Compound & Symmetry & Case & Method & Remark & Result \\
\hline
ScSb₂S₄Br & No. 12 & - & BEEF-vdW & - & bulk modulus K 26 GPa \\
ordered Mg₀.₂Cd₀.₈Se₀.₄Te₀.₆ & No. 160 & under 6 GPa pressure & PET-OMat-S (machine-learned potential) & without LO-TO splitting & highest Γ-point phonon frequency 307 cm^-1 \\
AlSnTe₃ & No. 162 & +2% biaxial strain parallel to (0001), zero out-of-plane strain & DFT-LDA & - & calculated band gap 0.23 eV \\
ZrTiC & P-62m & - & PET-OMat-S (machine-learned potential) & - & E_f -0.31 eV/atom \\